Calculated properties

Cu3AsSe4 (space group P-43m) / DFT-LDA / V/N 21 Å^3/atom
KNaCu2Se2 (space group P-3m1), -1% biaxial strain in the (0001) plane / r²SCANh / computed E_gap 1.2 eV
ordered Cd0.5Mg0.5S (space group #31), ε_[001] = -2.4%, uniaxial / r2SCAN meta-GGA / total (electronic + ionic) dielectric constant 7
Pb8Si7C (space group #160) / DFT (PBEsol) (remark: without LO-TO splitting) / top zone-centre optical mode 459 cm⁻¹
WSi (space group #198) / PET-OMAD-S (machine-learned potential) / bulk modulus B 233 GPa
SnY2La (space group #123) / r²SCAN+D3(BJ)-ATM / E_f -0.4 eV atom⁻¹
Pd3CaB (space group #99) / HSE06 hybrid DFT / minimum optical phonon frequency ω_min at the Γ point (imaginary modes negative) 105.6 cm⁻¹
gold(III) phosphate (AuPO4) (space group #15) / r²SCAN+D3(BJ)-ATM / E_f -1.4 eV atom⁻¹
Al2Ga3N4P (space group Imm2) / GW (G0W0@r²SCAN) / computed E_gap 1.5 eV
ordered SnS0.4Se0.4Te0.2 (space group #160), at the lattice parameters of Ge5S2Se2Te / revTPSS / computed E_gap 0.0 eV
InBN2 (space group #115), P = 1.5 GPa / r2SCAN meta-GGA / V/N 10 Å^3/atom
Hf3Pt3Ge2C (space group I-4m2) / PET-OMAD-S (machine-learned potential) / E_f -0.4 eV atom⁻¹
Al4InAuY (space group #123) / AM05 (remark: doubtful: it includes the strain energy of another functional's geometry) / E_f -0.3 eV atom⁻¹
B2 potassium hydride, (001) in-plane biaxial strain of +2.4% / PET-OMat-S+D3(BJ) (machine-learned potential) / minimum optical phonon frequency ω_min at the Γ point (imaginary modes negative) 397.2 cm⁻¹
K2PF5 (space group #107) / mBEEF / electron effective mass m* 1.04 m_e
CdSiBi2 (space group #122), ε_[100] = -1%, uniaxial / r2SCAN meta-GGA / minimum optical phonon frequency ω_min at the Γ point (imaginary modes negative) 16.61 cm⁻¹